Simulation summary

| formula | space group | method | hole mass (along b) [m_e] | hole mass (at 10° from a) [m_e] | hole mass (at 10° from the normal to the ab plane) [m_e] |
|---|---|---|---|---|---|
| CsHg2Br | P21/m | r2SCAN+rVV10 | 0.48 | 0.79 | 8.1 |